Computed values

optB88-vdW//rev-vdW-DF2 gives the decomposition of surface-bound MoOCl4 to surface-bound MoCl4 and O on Mo(110) with 10.7 coadsorbed H atoms per nm² (periodic surface cell of 1.12 square nanometres) (remark: the same calculation in rev-vdW-DF2 missed its lab check on clean surfaces' barriers; the layer rearranges into a higher form than its reference, and a lower one may exist; no saddle, as the path falls straight to the products) an energy of the proposed path's top relative to the gas-phase reactant of -4.19 eV. r2SCAN+rVV10//rev-vdW-DF2 gives the decomposition of surface-bound RuO4 to surface-bound RuO3 and O on Ru(0001) with 7.9 coadsorbed H atoms per nm² (periodic surface cell of 1.02 square nanometres) (remark: the same calculation in rev-vdW-DF2 missed its lab check on clean surfaces' barriers; no saddle, as the path falls straight to the products; the top lies below the separated reactants or products) an energy of the proposed path's top relative to the gas-phase reactant of -5.08 eV. r2SCAN+rVV10//rev-vdW-DF2 gives the reaction AlH2(Me-amd)* → AlH(Me-amd)* + H* on Rh(111) (Me-amd: N,N'-dimethylacetamidinate) (remark: the same calculation in rev-vdW-DF2 missed its lab check; the path may not begin at the reactant's pose; no saddle was found on the path; the slab's lower magnetic state isn't used) an energy of the proposed path's top relative to the gas-phase reactant of -4.17 eV.